Simulation summary

| Compound | Case | Functional | Remark | Initial-state O 1s binding-energy shift caused by the defect (one atom 3.4 Å from the defect's centre) [eV] | Initial-state In 3d binding-energy shift caused by the defect (one atom 3.5 Å from the defect's centre) [eV] | Initial-state O 1s binding-energy shift caused by the defect (one atom 3.6 Å from the defect's centre) [eV] |
|---|---|---|---|---|---|---|
| a-HfO2-coated a-In3GaZn2O8 | interstitial O (charge 0; 0.4 Å into the amorphous In3GaZn2O8 from the interface; nearest its centre are O at 0.0 Å, O at 1.5 Å and Zn at 2.1 Å) in a stack | PBEsol on HSE06 geometries | atoms' shifts narrowly missed their lab check; one small model of the interface | 0.03 | -0.07 | 0.09 |